gaseous SiCl2(AsH3), name: (arsine)dichlorosilicon by G0W0@ωB97X-D3(BJ)//ωB97X-D3(BJ) (remark: not checked against measurements) => binding energy of occupied level 10 (counted from the highest, with levels of like energy grouped) 22.1 eV, binding energy of occupied level 11 (counted from the highest, with levels of like energy grouped) 24.3 eV, binding energy of occupied level 12 (counted from the highest, with levels of like energy grouped) 25.0 eV
gaseous PH2(tBu), name: (tert-butyl)phosphine by G0W0@ωB97X-D3(BJ)//ωB97X-D3(BJ) (remark: not checked against measurements) => binding energy of occupied level 10 (counted from the highest, with levels of like energy grouped) 20.5 eV, binding energy of occupied level 11 (counted from the highest, with levels of like energy grouped) 22.5 eV, binding energy of occupied level 12 (counted from the highest, with levels of like energy grouped) 25.7 eV
gaseous Se(CF3)Cl, name: chloro(trifluoromethyl)selenium by G0W0@ωB97X-D3(BJ)//ωB97X-D3(BJ) (remark: not checked against measurements) => binding energy of occupied level 10 (counted from the highest, with levels of like energy grouped) 20.8 eV, binding energy of occupied level 11 (counted from the highest, with levels of like energy grouped) 22.6 eV, binding energy of occupied level 12 (counted from the highest, with levels of like energy grouped) 24.2 eV, binding energy of occupied level 13 (counted from the highest, with levels of like energy grouped) 26.8 eV, binding energy of occupied level 14 (counted from the highest, with levels of like energy grouped) 38.6 eV